Computed values

Task: estimate the DFT-r2SCAN result for RuSi (#221) (uniaxial deformation normal to the (110) planes, Poisson effect suppressed) (remark: past the first instability in r2SCAN).
Answer: in-plane normal stress in the [001] direction at the highest stress (tensile positive, compressive negative) 13.6 GPa, normal stress along the in-plane direction transverse to [001] at the highest stress (tensile positive, compressive negative) 28.5 GPa, d_min(Ru–Si) at peak stress (neighbor pairs of the unstrained lattice) 2.52 angstrom, largest separation of initially neighbouring ruthenium and silicon atoms at the highest stress reached 2.89 angstrom, shortest Ru–Ru bond length at peak stress among bonds present in the unstrained crystal 2.91 angstrom and length of the longest original Ru–Ru bond at the stress maximum 3.23 angstrom